Calculated properties

## TiZrBa2O6 (#123)
r2SCAN+rVV10 results
remark: doubtful
CBM effective mass: 0.74 m_e